Computed values

According to r2SCAN+rVV10, an unsupported (101) nanosheet comprising 12 cationic layers of orthorhombic Pca21-ZrO₂ (polarization along c, per 37 Å² cell: 3 H₂O on each side, 1 H⁺ removed from the positive side and added to the negative side) (remark: not checked against measurements) has a surface stress along the cell's 5.06 Å edge (positive if tensile) of 0.67 N/m, a surface stress perpendicular to the cell's 5.06 Å edge (positive if tensile) of 0.59 N/m and a magnitude of the shear surface stress along the cell's 5.06 Å edge of 0.82 N/m.
At the r2SCAN+rVV10 level, an unsupported (010) nanosheet comprising 6 cationic layers of orthorhombic Pca21-Hf₀.₅Zr₀.₅O₂ (polarized along c, alternating planes of hafnium and zirconium, 2 oxygen per 27 Å² of each face exchanged one-to-one for NH) (remark: not checked against measurements) shows a surface stress along the cell's 5.06 Å edge (positive if tensile) of -5.66 N/m, a surface stress perpendicular to the cell's 5.06 Å edge (positive if tensile) of -0.75 N/m and a magnitude of the shear surface stress along the cell's 5.06 Å edge of 0.86 N/m.